DFT results

r²SCAN+rVV10 run on Ru(0001) (clean surface), surface Ru atom (bonded to 9 Ru, and to 2 C and Mg of the adsorbate; 0.1 Å above the adsorbate-free surface's top heavy atom; one of 2 alike) beside intact adsorbed MgCp2, surface coverage 0.99 nm⁻² (remark: partly dissociated, with a bond stretched by over 18%) finished: min. Ru-Ru bond distance = 2.63 Å, longest Ru–Ru bond = 2.78 Å, shortest Ru–C_ads bond distance = 2.44 Å, longest Ru–C(ads) bond length = 2.46 Å, d(Ru–Mg_ads) = 3.12 Å